Crystal & System & Method & Remark & Result \\
\hline
rutile TiO2 & (111) epilayer with -1% biaxial strain, sp. gr. C2/m & r2SCAN+rVV10 & not checked against measurements & mean Ti–X distance (X = bonded atom) 1.947 Å; shortest Ti–ligand distance 1.937 Å; effective co-ordination number of titanium 6; maximum titanium offset with respect to its site in the ideal structure 0.00 Å; maximum oxygen offset with respect to its site in the ideal structure 0.01 Å \\
anatase polymorph of TiO2 with 1 Sc and 1 V incorporated substitutionally at Ti sites for every 8 formula units & energetically most favorable arrangement found, stress-free cell (P-42m) & r2SCAN+rVV10 & not checked against measurements & mean Ti–X distance (X = bonded atom) 1.946 Å; shortest Ti–ligand distance 1.915 Å; effective co-ordination number of titanium 6; maximum titanium offset with respect to its site in the ideal structure 0.03 Å; mean Sc–X distance (X = bonded atom) 2.063 Å; shortest Sc–ligand distance 2.057 Å \\
(Sc, Cl) co-doped rutile TiO2 with 2 Sc replacing Ti and 2 Cl replacing O in 8 formula units & lowest arrangement found, stress-free, space group Imma & r2SCAN+rVV10 & not checked against measurements & mean Ti–X distance (X = bonded atom) 1.929 Å; shortest Ti–ligand distance 1.828 Å; effective co-ordination number of titanium 5; maximum titanium offset with respect to its site in the ideal structure 0.45 Å; mean Sc–X distance (X = bonded atom) 2.121 Å; shortest Sc–ligand distance 2.078 Å \\
anatase-type TiO2 containing 1 oxygen vacancy and 1 Ti-site Mg for every 12 formula units & stress-free P1 structure, lowest-energy arrangement identified & r2SCAN+rVV10 & not checked against measurements & mean Ti–X distance (X = bonded atom) 1.926 Å; effective co-ordination number of titanium 5.6; mean Mg–X distance (X = bonded atom) 1.987 Å; effective co-ordination number of magnesium 4.9 \\
rutile TiO2 & (101)-oriented film strained by 50% of its lattice mismatch with RhO2, P21/c phase & r2SCAN+rVV10 & not checked against measurements & mean Ti–X distance (X = bonded atom) 1.950 Å; shortest Ti–ligand distance 1.941 Å; effective co-ordination number of titanium 6; maximum titanium offset with respect to its site in the ideal structure 0.00 Å; maximum oxygen offset with respect to its site in the ideal structure 0.03 Å \\
Bi-substituted, oxygen-deficient TiO2 (α-PbO2 type, 2 Ti replaced and 1 O removed per 12 f.u.) & energetically most favorable arrangement found, stress-free cell (P-1) & r2SCAN+rVV10 & not checked against measurements; the α-PbO2-type cell is partly reconstructed; the α-PbO2-type cell's phonons weren't tested & mean Ti–X distance (X = bonded atom) 1.925 Å; effective co-ordination number of titanium 5.2; mean Bi–X distance (X = bonded atom) 2.294 Å; effective co-ordination number of bismuth 5.1 \\
anatase TiO2 with 1 Ta for Ti and 1 N for O in 8 formula units & lowest arrangement found, stress-free, space group Cm & r2SCAN+rVV10 & not checked against measurements & mean Ti–X distance (X = bonded atom) 1.951 Å; shortest Ti–ligand distance 1.884 Å; effective co-ordination number of titanium 5.9; maximum titanium offset with respect to its site in the ideal structure 0.08 Å; mean Ta–X distance (X = bonded atom) 1.984 Å; shortest Ta–ligand distance 1.948 Å \\
α-PbO2-phase TiO2 with 2 Al on the Ti sublattice and 2 Cl on the O sublattice per 8-f.u. supercell & energetically most favorable arrangement found, stress-free cell (P-1) & r2SCAN+rVV10 & not checked against measurements; the α-PbO2-type cell is partly reconstructed; the α-PbO2-type cell's phonons weren't tested & mean Ti–X distance (X = bonded atom) 1.919 Å; effective co-ordination number of titanium 4.7; mean Al–X distance (X = bonded atom) 1.876 Å; effective co-ordination number of aluminum 5.1 \\
anatase TiO2 with 1 Bi for Ti and 1 Ta for Ti in 8 formula units & lowest arrangement found, stress-free, space group P1 & r2SCAN+rVV10 & not checked against measurements & mean Ti–X distance (X = bonded atom) 1.937 Å; effective co-ordination number of titanium 5.6; mean Bi–X distance (X = bonded atom) 2.291 Å; effective co-ordination number of bismuth 5.6; mean Ta–X distance (X = bonded atom) 1.971 Å; effective co-ordination number of tantalum 5.9 \\
(Zn, F) co-doped rutile TiO2 with 1 Zn replacing Ti and 2 F replacing O in 8 formula units & energetically most favorable arrangement found, stress-free cell (C2/m) & r2SCAN+rVV10 & not checked against measurements & mean Ti–X distance (X = bonded atom) 1.942 Å; shortest Ti–ligand distance 1.819 Å; effective co-ordination number of titanium 5.7; maximum titanium offset with respect to its site in the ideal structure 0.19 Å; mean Zn–X distance (X = bonded atom) 2.035 Å; shortest Zn–ligand distance 1.984 Å \\
rutile TiO2 with 1 Zr for Ti in 16 formula units & stress-free, space group Fmmm & r2SCAN+rVV10 & not checked against measurements; its symmetry isn't settled & mean Ti–X distance (X = bonded atom) 1.957 Å; shortest Ti–ligand distance 1.924 Å; effective co-ordination number of titanium 6; maximum titanium offset with respect to its site in the ideal structure 0.05 Å; mean Zr–X distance (X = bonded atom) 2.067 Å; shortest Zr–ligand distance 2.066 Å \\
oxygen-deficient Nd-doped rutile TiO2 (2 Ti-site Nd and 1 O vacancy in 12 f.u.) & stress-free P1 structure, lowest-energy arrangement identified & r2SCAN+rVV10 & not checked against measurements; the rutile cell is partly reconstructed; the rutile cell can't hold a distortion that may lower it & mean Ti–X distance (X = bonded atom) 1.916 Å; shortest Ti–ligand distance 1.736 Å; effective co-ordination number of titanium 5; maximum titanium offset with respect to its site in the ideal structure 1.12 Å; mean Nd–X distance (X = bonded atom) 2.405 Å; shortest Nd–ligand distance 2.233 Å \\
rutile TiO2 with 1 Sn for Ti in 8 formula units & (101) film clamped to the lattice of SnO2, space group P1 & r2SCAN+rVV10 & not checked against measurements; for one orientation of the dopants & mean Ti–X distance (X = bonded atom) 1.951 Å; shortest Ti–ligand distance 1.848 Å; effective co-ordination number of titanium 5.4; maximum titanium offset with respect to its site in the ideal structure 0.23 Å; mean Sn–X distance (X = bonded atom) 2.069 Å; shortest Sn–ligand distance 2.032 Å \\
anatase-type TiO2 containing 1 oxygen vacancy and 2 Ti-site Er for every 8 formula units & stress-free P1 structure, lowest-energy arrangement identified & r2SCAN+rVV10 & not checked against measurements; the anatase cell is probably only metastable; the anatase cell is partly reconstructed & mean Ti–X distance (X = bonded atom) 1.900 Å; shortest Ti–ligand distance 1.729 Å; effective co-ordination number of titanium 4.9; maximum titanium offset with respect to its site in the ideal structure 0.71 Å; mean Er–X distance (X = bonded atom) 2.236 Å; shortest Er–ligand distance 2.114 Å \\
anatase-type TiO2 containing 1 oxygen vacancy and 2 Ti-site Al for every 8 formula units & single stress-free SQS cell, P-1 & r2SCAN+rVV10 & not checked against measurements; the anatase cell is partly reconstructed & mean Ti–X distance (X = bonded atom) 1.931 Å; effective co-ordination number of titanium 5.4; mean Al–X distance (X = bonded atom) 1.819 Å; effective co-ordination number of aluminum 4.8 \\
anatase polymorph of TiO2 with 1 Ga and 1 P incorporated substitutionally at Ti sites for every 8 formula units & stress-free P1 structure, lowest-energy arrangement identified & r2SCAN+rVV10 & not checked against measurements & mean Ti–X distance (X = bonded atom) 1.917 Å; effective co-ordination number of titanium 5.3; mean Ga–X distance (X = bonded atom) 1.844 Å; effective co-ordination number of gallium 3.8; mean P–X distance (X = bonded atom) 1.551 Å; effective co-ordination number of phosphorus 4 \\
a (100) superlattice of rutile TiO2 and GeO2 & 3 and 1 cation planes in turn, stress-free, space group P2/m & r2SCAN+rVV10 & not checked against measurements & mean Ti–X distance (X = bonded atom) 1.949 Å; shortest Ti–ligand distance 1.924 Å; effective co-ordination number of titanium 6; maximum titanium offset with respect to its site in the ideal structure 0.04 Å; mean Ge–X distance (X = bonded atom) 1.903 Å; shortest Ge–ligand distance 1.894 Å \\
TiO2:Y,Sb (rutile, 1 Y_Ti + 1 Sb_Ti in 8 f.u.) & energetically most favorable arrangement found, stress-free cell (C2/m) & r2SCAN+rVV10 & not checked against measurements & mean Ti–X distance (X = bonded atom) 1.933 Å; shortest Ti–ligand distance 1.831 Å; effective co-ordination number of titanium 5.3; maximum titanium offset with respect to its site in the ideal structure 0.25 Å; mean Sb–X distance (X = bonded atom) 1.997 Å; shortest Sb–ligand distance 1.976 Å \\
rutile TiO2 with 1 Ti replaced by In and 1 interstitial lithium in a supercell of 8 formula units & stress-free P1 structure, lowest-energy arrangement identified & r2SCAN+rVV10 & not checked against measurements & mean Ti–X distance (X = bonded atom) 1.942 Å; shortest Ti–ligand distance 1.803 Å; effective co-ordination number of titanium 5.5; maximum titanium offset with respect to its site in the ideal structure 0.30 Å; mean In–X distance (X = bonded atom) 2.136 Å; shortest In–ligand distance 2.113 Å \\
anatase polymorph of TiO2 with 1 Pb and 2 Ta incorporated substitutionally at Ti sites for every 8 formula units & stress-free P2 structure, lowest-energy arrangement identified & r2SCAN+rVV10 & not checked against measurements & mean Ti–X distance (X = bonded atom) 1.917 Å; effective co-ordination number of titanium 5.3; mean Ta–X distance (X = bonded atom) 1.972 Å; effective co-ordination number of tantalum 5.9; mean Pb–X distance (X = bonded atom) 2.495 Å; effective co-ordination number of lead 5.9 \\
anatase TiO2 with 1 Zr for Ti in 8 formula units & (001) film at -2% biaxial strain, space group P1 & r2SCAN+rVV10 & not checked against measurements & mean Ti–X distance (X = bonded atom) 1.934 Å; shortest Ti–ligand distance 1.878 Å; effective co-ordination number of titanium 5.8; maximum titanium offset with respect to its site in the ideal structure 0.08 Å; mean Zr–X distance (X = bonded atom) 2.049 Å; shortest Zr–ligand distance 2.018 Å \\
anatase TiO2:Ta,N (2 Ta replacing Ti, 2 N replacing O, 8-formula-unit cell) & stress-free P2221 structure, lowest-energy arrangement identified & r2SCAN+rVV10 & not checked against measurements & mean Ti–X distance (X = bonded atom) 1.956 Å; effective co-ordination number of titanium 5.9; mean Ta–X distance (X = bonded atom) 1.996 Å; effective co-ordination number of tantalum 5.9 \\
anatase polymorph of TiO2 with 1 Y and 1 P incorporated substitutionally at Ti sites for every 8 formula units & most stable configuration found, cell and ions fully relaxed, Cm symmetry & r2SCAN+rVV10 & not checked against measurements; the anatase cell is partly reconstructed & mean Ti–X distance (X = bonded atom) 1.922 Å; effective co-ordination number of titanium 5.4; mean Y–X distance (X = bonded atom) 2.279 Å; effective co-ordination number of yttrium 6.7; mean P–X distance (X = bonded atom) 1.616 Å; effective co-ordination number of phosphorus 4.6 \\
brookite TiO2 with 2 Ba for Ti and 2 O vacancies in 8 formula units & lowest arrangement found, stress-free, space group Pc & r2SCAN+rVV10 & not checked against measurements; the brookite cell is probably only metastable; the brookite cell is partly reconstructed; the brookite cell's phonons weren't tested & mean Ti–X distance (X = bonded atom) 1.871 Å; effective co-ordination number of titanium 4.5; mean Ba–X distance (X = bonded atom) 2.713 Å; effective co-ordination number of barium 6.2 \\